Calculated properties

MnFePtNi (space group Pmmm)
functional: WC
magnetic moment: 1.76 μB/atom

Li2TiWO6 (space group R3), at 9 GPa
functional: DFT (PBEsol)
lattice constant a: 4.976 Å
lattice constant c: 13.46 Å
density: 5.895 g/cm³
mean distance to the nearest neighbour: 1.868 Å
shortest distance from Li to its first shell of neighbours: 1.997 Å
longest distance from Li to its first shell of neighbours: 2.133 Å

WMo3S4Se4 (space group P3m1), ε_biax = +2% in the (0001) plane, all other strains zero
functional: r²SCAN+D3(BJ)
remark: doubtful: the gap is so narrow that the bands may be inverted
hole mass (harmonic mean over directions): 0.844 m_e

WMoS4 (space group P-6m2)
functional: r²SCAN+D3(BJ)
volume: 17.9 Å³/atom